DFT results

At the r2SCAN level, P_Se (next to 3 Cu and 1 Ta) in NbTaCu6Se8 (space group I-4m2) (1/16 substitution) shows a substitution energy of 1.5 eV.